Within r2SCAN+U, hexagonal manganese hexafluorozirconate (MnZrF6) (P6_3/mmc, No. 194) is found to have a site magnetic moment (max.) of 4.28 μB, a saturation magnetisation μ_0M_s of 0.00 T and a FM stabilisation energy against the most favourable competing order of -1 meV per magnetic atom.